Calculated properties

| Formula | Space group | System | Theory | Remark | Result |
|---|---|---|---|---|---|
| Pt₂Ga₃ | P-3m1, #164 | geometry optimized at the r²SCAN level | HSE06 + Boltzmann transport with a constant relaxation time | the same calculation in r2SCAN missed its lab check on Hall coefficients for a constant mean free path | normal Hall coefficient at 295 K (low field along a, negative for n-type conduction) 4.57 ×10⁻¹⁰ m³/C; initial slope dρ_H/dB of the ordinary Hall resistivity at 295 K for B ∥ c (negative if electron-like) 4.73 ×10⁻¹⁰ m³/C; directionally averaged low-field Hall coefficient R_0 at T = 295 K 4.62 ×10⁻¹⁰ m³/C |
| (0001) face of ruthenium with 25% of its hcp hollows filled by oxygen in a 2×2 superstructure | - | F atom (in F3S; bonded to S; one of 3 alike) of reacted SF4 (split into F3S (on Ru) and F (on Ru)), adsorbate coverage of 0.99 per nm² | r²SCAN+rVV10 | other products may be lower | length of the F–S bond 1.59 angstrom; height h above the top non-H atom of the adsorbate-free slab 1.9 angstrom |
| θ-aluminum oxide | - | N at the O position next to an Al vacancy (NO–VAl), most favourable atomic arrangement for each defect charge | HSE06 | the supercell may bias an open shell's anisotropy; not checked against measurements | lowest diagonal component of the elastic dipole tensor in its principal axes, for charge state +1 and a Fermi level at the valence band edge (positive if it swells the crystal) -3.3 eV; middle principal elastic dipole moment at charge +1, Fermi level at VBM (sign convention: positive expands the crystal) -1.0 eV; highest principal component of the elastic dipole tensor, P_max (charge state +1, Fermi level at the valence band maximum, positive for expansion of the host) 13.3 eV |
| Au (gold) | - | - | TASK | not checked against measurements | combined area of the spin-up and spin-down Fermi surfaces 36.0 Å⁻²; ⟨v_F⟩ 15.5 ×10⁵ m/s; N(E_F) 0.253 states/(eV atom) |
| a-InZnO (In:Zn = 1:3) | - | O atom (bonded to 3 In and 2 Zn; to 3 In and 1 Zn without the defect; 3.13 Å from the defect) at an O vacancy (charge +2; the missing O was bonded to 2 In and 2 Zn; nearest metals In at 2.1 Å, Zn at 2.6 Å, Zn at 2.6 Å, In at 2.7 Å and Zn at 3.2 Å) | HSE06 on r²SCAN geometries | such values missed their lab check; a learned potential made the glass; includes a lasting rearrangement of the glass; the sign means little, as η is near 1 | ¹⁷O QCC (C_Q) -3.22 MHz |
| low-density non-crystalline InGaZnO₄ (mass density 5.24 g/cm³) | - | O atom (neighbours Ga at 1.84 Å (which has 3 O), Zn at 1.97 Å (4 O), In at 2.07 Å (5 O); 2.83 Å from the defect) at an O vacancy (charge +1; the missing O was bonded to 1 In, 1 Ga and 1 Zn; nearest metals Ga at 1.6 Å, Zn at 2.4 Å, In at 3.3 Å, Zn at 3.3 Å and Zn at 3.4 Å) | r²SCAN | a learned potential made the glass; this form is never the stable one in HSE06 | spin-up minus spin-down s-electron count in the atomic PAW sphere 0.006 electrons; n_p↑ − n_p↓ within the atomic PAW sphere 0.062 electrons |
| HfCp(NMe2)3 adsorbed on bare RuAl(110) | - | adsorbed without dissociation, 1.00/nm² | vdW-DF2 | partly dissociated, with a bond stretched by over 18%; at best metastable, as a reacted form is lower in r2SCAN+rVV10 | shortest interfacial C-Ru bond, adsorbate C to substrate Ru 2.37 angstrom |
| hydroxylated monoclinic ZrO₂(-111) with 4.5×10¹⁴ cm⁻² bridging OH groups | - | reaction O-H* + ZrCp(NMe2)3 → O-Zr(NMe2)3* + CpH (first ligand exchange), periodic surface cell, 1.33 nm² | r²SCAN+rVV10 | not checked against measurements; a more strongly bound state lies off this path | pre-reaction adsorption energy, negative when bound -1.42 eV |
| N(CH₃)₂* dissociation to CH₃NCH₂* + H* on the HfN(100) surface exposing both Hf and N | - | - | harmonic transition-state theory on r²SCAN+rVV10//rev-vdW-DF2 | the same calculation in rev-vdW-DF2 missed its lab check on barriers; the program warned about an electronic state; the barrier may be too low, as DFT didn't follow the whole path | log₁₀ of the forward rate constant k_f (s⁻¹) at 200 °C 3.7; log₁₀ of the forward rate constant k_f (s⁻¹) at 300 °C 5.1; log₁₀ of the forward rate constant k_f (s⁻¹) at 400 °C 6.1; lg(k_rev/s⁻¹) at 300 °C, site-normalised, unit coverages 3.7 |
| gas-phase conversion of NbCl₅ to Nb(NH₂NH)Cl₄ via protonolysis by N₂H₄ with release of HCl | - | - | ωB97M-V//ωB97X-D3(BJ) | this method missed its lab check on transition metals' reaction enthalpies | enthalpy of reaction at 298 K -42.2 kJ mol⁻¹; Gibbs free energy of reaction at 100 °C and 1 bar -34.1 kJ mol⁻¹; Gibbs free energy of reaction at 200 °C and 1 bar -32.4 kJ mol⁻¹; Gibbs free energy of reaction at 300 °C and 1 bar -30.8 kJ mol⁻¹; Gibbs free energy of reaction at 400 °C and 1 bar -29.5 kJ mol⁻¹ |
| polar orthorhombic HfO₂ (space group 29) with cation-site Gd at 6.25% and compensating O vacancies on 1.56% of the O sublattice | - | film orientation (001), biaxial strain +1%, alloy model: one Hf₃₀Gd₂O₆₃ SQS, domain state: single, tensor axes: 1 = long axis, 3 = P direction from the fluorite reference | r²SCAN | not checked against measurements | effective d33 of a film clamped by its substrate, along the film normal -4.39 pm/V |
| the aqueous cleavage of the Si-N bond of Si(NH2)2F-NHSiH3 (a cluster model of silicon nitride) by H2F3⁻ | - | 3 further explicit waters, etchant at 1 mol/L, associative path | ωB97M-V/SMD//B3LYP-D4 | this method missed its lab check; probably overstates the barrier, as another protonated group would leave first; ωB97M-V's Si-N barriers are far below those from measured etch rates | Gibbs energy of activation at 25 °C taken as the largest increase from the reactants or any preceding minimum 42.7 kJ mol⁻¹; log10 of the per-bond transition state theory rate in s⁻¹ at 25 °C in 1 M etchant 5.3 |